DFT results

tetragonal Hf4ZrC4 in I4/m; r²SCAN; atomic volume 14.0 Å³ per atom
monoclinic Ag2HgSiO4 in Cc, no spin; r²SCAN; calculated band gap 0.26 eV
tetragonal NaCaMg4Cr4Si5O20(AsO4) in I-4c2; r2SCANh; calculated band gap 4.57 eV
Ca15PtSn16O48 in P1; B3LYP; calculated SOC-corrected band gap 2.80 eV; crystallographic density D_x 5.26 g/cm³; energy relative to competing phases 26 meV/atom